compound  system  functional  remark  result
α-cristobalite SiO2(101) with 4.9 single silanols per nm²  etch step (*O)2GeF2 + HF(g) + H2O(g) → (*O)GeF3 + *OH + H2O(g) (HF breaking the Ge-O back bond, with H2O as the proton's relay; once the site has reacted with 1 HF; Ge in place of the reacting Si atom), 1.63 nm² cell  RPBE//r2SCAN+rVV10  not checked against measurements; other bonds change too  ΔE$_{rxn}$ (separated reactants → separated products, best site found) 0.08 eV
reaction Rh(hfac)(CO)2* → Rh(hfac)(CO)* + CO* on Rh(100)  hfac: hexafluoroacetylacetonate  rev-vdW-DF2  this method puts whole depositions too far uphill  reaction energy E$_{rxn}$, non-interacting separate adsorbates -0.08 eV